Computed values

Crystal, Case, Functional, Remark, Result
Zr-doped Σ9 (221)[1-10] symmetric tilt grain boundary of fcc Cu, one impurity atom per 0.77 nm², r²SCAN, not checked against measurements, free-surface segregation energy from a substitutional site in bulk Cu (negative if bound) (solute left where the cleavage finds it) -0.26 eV
surface-bound CH3 on the mixed Si/Ti-terminated (0001) plane of Ti5Si3, 1.44 nm² of surface per periodic cell, r2SCAN+rVV10//rev-vdW-DF2, "not checked against measurements; run without spin, with rev-vdW-DF2's change with spin added; the program warned about an electronic state", mean adsorption energy per adsorbate (negative if bound) (0.7 per nm²) -3.15 eV; mean adsorption energy per adsorbate (negative if bound) (5.6 per nm²) -2.15 eV; mean adsorption energy per adsorbate (negative if bound) (6.9 per nm²) -2.02 eV; mean adsorption energy per adsorbate (negative if bound) (8.3 per nm²) -1.89 eV